First-principles data

Formula  Symmetry  Functional  Result
Np1 Rb2 Se6 U1  Fm-3m  r²SCAN+rVV10  electron density of states mass 12 m_e; effective density of conduction states at 300 K 9.8e+20 per cm³; distance to the next conduction band of its spin 0.00 eV; distance to the conduction bottom of the other spin 0.20 eV; hole mass 1.1 m_e; hole density of states mass 2.8 m_e
NiAs-type ZrTe  -  r²SCAN  interband ε2 (0.5 eV) 53; interband ε2 (0.75 eV) 43; interband ε2 (1 eV) 36; interband ε2 (1.25 eV) 30; interband ε2 (1.5 eV) 24; interband ε2 (2 eV) 17
CaRe3(OH)3S4·3H2O  P-3  r²SCAN+rVV10  nearest neighbours (O–H) 0.97 Å; nearest neighbours (Re–O) 2.10 Å; nearest neighbours (H–S) 2.21 Å; nearest neighbours (Ca–O) 2.33 Å; nearest neighbours (Re–S) 2.40 Å
Hf2 Ni2 Pd1  P4/mbm  r²SCAN  field gradient Vzz (Hf) 8.29 ×10²¹ V/m²; field gradient's asymmetry (Hf) 0.88; quadrupole coupling size (Hf) 675 MHz; highest NQR line (Hf) 133 MHz; field gradient Vzz (Ni) 8.01 ×10²¹ V/m²; field gradient's asymmetry (Ni) 0.07
As2 Cu3 K1 Li2  R-3m  r²SCAN  electron density of states mass 0.34 m_e; effective density of conduction states at 300 K 5e+18 per cm³; distance to the next conduction band 0.59 eV; hole mass 0.37 m_e; hole density of states mass 0.68 m_e; effective density of valence states at 300 K 1.4e+19 per cm³
Ir1 Ti5  Cmmm  r²SCAN  log moment slope with log volume 2.07; hydrostatic bulk modulus 137 GPa
Ca1 In2 Sb2  R-3m  r²SCAN+rVV10  permittivity at 633 nm (ε1) 19; permittivity at 633 nm (ε2) 9.6
AuGaSb  P-1  r²SCAN  width of hyperbolic range 0.00 eV; mean interband ε2 from 800 to 2500 nm 57